{"compound": "orthorhombic UMoC2(001)", "space_group": "Pnma, #62", "system": "film thickness 11.0 Å", "method": "rVV10", "density of electronic states g(E) within roughly 0.2 eV on either side of the Fermi level [states/eV per atom]": 1.226}
{"compound": "tetragonal Ti4CoPd(110)", "space_group": "P4/mmm, #123", "system": "film thickness 8.5 Å", "method": "DFT-r2SCAN", "total magnetic moment per atom [μ_B/atom]": 0.3}
{"compound": "monoclinic Na6CdGe2", "space_group": "C2/m, #12", "system": "substitutional Al impurity at the Cd site (Al_Cd), site fraction 1/4", "method": "DFT-HSE06", "density of electronic states g(E) within roughly 0.4 eV on either side of the Fermi level [states/eV per atom]": 0.182}
{"compound": "CdZn2S2Te", "space_group": "P3m1", "method": "Stillinger-Weber (force field)", "lowest q = 0 optical phonon frequency ν_opt (minus sign if imaginary) [cm⁻¹]": 66.64}